compound & symmetry & theory & volume [A^3/atom] \\
\hline
GaScO$_{3}$ & Pnma & CHGNet 0.3.0 (machine-learned potential) & 10.4 \\